[DFT (PBE)] Tm6Ni2Ga [Immm]: formation energy from the elements = -0.4 eV atom⁻¹
[LAK] Si₃Ge₂Sn [Imm2, no. 44] (remark: doubtful: it includes the strain energy of another functional's geometry): formation energy from the elements = 0.1 eV atom⁻¹
[DFT-LDA] SnTiPb₂O₆ [Pmm2, no. 25] (remark: doubtful: it includes the strain energy of another functional's geometry): formation energy from the elements = -2.1 eV atom⁻¹
[DFT-LDA] B6N5P [P-6m2] (remark: doubtful: it includes the strain energy of another functional's geometry): formation energy from the elements = -0.7 eV atom⁻¹
[DFT-LDA] ZrHfMg₂O₆ [P4/mmm, no. 123] (remark: doubtful: it includes the strain energy of another functional's geometry): formation energy from the elements = -3.0 eV atom⁻¹
[DFT-LDA] CO₂ [P6₄22, no. 181]: formation energy from the elements = -1.0 eV atom⁻¹
[DFT-LDA] MoSnSe₃Te [P3m1, no. 156] (remark: doubtful: it includes the strain energy of another functional's geometry): formation energy from the elements = -0.3 eV atom⁻¹
[DFT-LDA] BiSbTe₄ [P-6m2, no. 187] (remark: doubtful: it includes the strain energy of another functional's geometry): formation energy from the elements = 0.1 eV atom⁻¹
[DFT (PBE)] Au₂YP₂ [I4/mmm, no. 139]: formation energy from the elements = -0.4 eV atom⁻¹
[DFT (PBEsol)] AuVO2 [R-3m], spins ferromagnetic (remark: doubtful: it includes the strain energy of another functional's geometry): formation energy from the elements = -1.6 eV atom⁻¹
[PET-OMAD-S (machine-learned potential)] ordered Sc₀.₈Ga₀.₂N [R-3m, no. 166]: formation energy from the elements = -1.7 eV atom⁻¹
[MACE-MPA-0 (machine-learned potential)] Sn₂CuCdO₆ [R3, no. 146]: formation energy from the elements = -1.4 eV atom⁻¹
[revPBE] LuZnKH₆ [P3m1, no. 156] (remark: doubtful: it includes the strain energy of another functional's geometry): formation energy from the elements = -0.1 eV atom⁻¹
[DFT (PBEsol)] HfZrGe2O8 [P-4m2]: formation energy from the elements = -2.6 eV atom⁻¹
[DFT (PBEsol)] ScAs [P6₃/mmc, no. 194], starting from the NiAs-type structure: formation energy from the elements = -1.3 eV atom⁻¹; vs experiment: ScAs (NaCl structure, Fm-3m): formation enthalpy = -65.2 kcal/mol
[DFT (PBE)] ZnCsBr₃ [P6₃/mmc, no. 194] (remark: doubtful: it includes the strain energy of another functional's geometry): formation energy from the elements = -1.4 eV atom⁻¹